Compound; Symmetry; Case; Functional; Remark; Density of states within about 0.2 eV of the Fermi energy [states/eV per atom]
C54 titanium digermanide; -; (001) slab, 6.5 Å thin film; PBEsol; -; 1.052
cubic PtAg₃; Pm3̄m, cubic; (111) slab, 4.6 Å thin film; LDA; doubtful; 0.402